Relaxed structures from a DFT study of the gas-phase reaction Ru(cyclo[CHCHCHCHN])(EtCp) + Si(NH2)4 → Ru(cyclo[CHCHCHCHN])(NH2) + Si(NH2)3(cyclo[C(CH2CH3)CHCHCHCH]); second reactant: a molecular model of an amino group, surface modeled: silicon nitride

They can include metastable forms and fragments. Learned potentials proposed many of the starting structures.

A free molecule (4 C, 6 H, 2 N and 1 Ru atoms, singlet), relaxed in ωB97X-D3(BJ):
13
pbc="F F F"
Ru -0.212 0.617 0.579
C -0.275 -1.176 -0.486
H -1.142 -1.551 -1.028
C 0.78 -0.342 -0.986
H 0.893 0.057 -1.993
C 1.692 -0.171 0.114
H 2.636 0.373 0.128
N 1.258 -0.854 1.225
C 0.07 -1.454 0.884
H -0.464 -2.08 1.599
N -1.488 1.908 0.051
H -1.742 2.631 0.72
H -2.005 2.043 -0.806

The reactants' complex (11 C, 21 H, 5 N, 1 Ru and 1 Si atoms, singlet), relaxed in ωB97X-D3(BJ):
39
pbc="F F F"
Ru 1.57 -0.38 -0.765
C 0.155 3.053 -0.304
H -0.459 2.859 0.589
H -0.204 2.378 -1.095
H -0.026 4.093 -0.619
C 1.639 2.82 -0.025
H 2.236 3.073 -0.916
H 1.977 3.503 0.775
C 1.972 1.41 0.383
C 1.153 0.52 1.156
H 0.135 0.722 1.488
C 1.873 -0.701 1.357
H 1.527 -1.567 1.92
C 3.139 -0.58 0.7
H 3.922 -1.336 0.67
C 3.202 0.723 0.109
H 4.039 1.129 -0.459
C 1.904 -0.806 -2.881
H 2.829 -0.61 -3.422
C 1.524 -2.015 -2.225
H 2.099 -2.937 -2.156
C 0.22 -1.783 -1.699
H -0.43 -2.462 -1.149
N -0.213 -0.507 -2.002
C 0.806 0.089 -2.716
H 0.696 1.1 -3.106
N -3.368 -0.143 2.724
H -3.861 -0.67 3.426
H -2.793 0.577 3.134
Si -2.874 -0.903 1.259
N -2.285 0.395 0.309
H -2.838 1.233 0.217
H -1.735 0.211 -0.523
N -1.591 -2.05 1.186
H -0.637 -1.731 1.122
H -1.668 -2.93 1.671
N -4.258 -1.849 0.858
H -4.203 -2.489 0.081
H -5.176 -1.44 0.932

An intermediate (11 C, 21 H, 5 N, 1 Ru and 1 Si atoms, singlet), relaxed in ωB97X-D3(BJ):
39
pbc="F F F"
Ru 0.197 -0.899 -1.449
C 1.613 0.536 3.427
H 0.934 -0.095 4.021
H 2.145 1.209 4.12
H 2.359 -0.131 2.966
C 0.847 1.328 2.366
H 0.112 1.993 2.852
H 1.541 1.999 1.832
C 0.116 0.452 1.336
C -0.823 -0.546 1.953
H -1.635 -0.255 2.626
C -0.574 -1.796 1.507
H -1.137 -2.697 1.762
C 0.577 -1.766 0.582
H 1.208 -2.639 0.417
C 1.038 -0.436 0.515
H 2.083 -0.161 0.348
C -0.21 -1.356 -3.546
H -0.902 -0.832 -4.205
C -0.457 -2.535 -2.77
H -1.393 -3.085 -2.673
C 0.785 -2.87 -2.177
H 1.004 -3.731 -1.548
N 1.798 -1.998 -2.55
C 1.184 -1.082 -3.357
H 1.758 -0.26 -3.786
N -2.49 1.972 0.469
H -3.272 1.342 0.521
H -2.737 2.916 0.712
Si -0.872 1.493 0.034
N 0.273 1.202 -1.44
H -0.096 1.597 -2.3
H 1.186 1.622 -1.31
N -0.303 3.18 0.143
H -0.647 3.761 0.895
H 0.676 3.385 0.009
N -1.587 -0.135 -0.743
H -2.243 0.043 -1.495
H -2.055 -0.723 -0.063
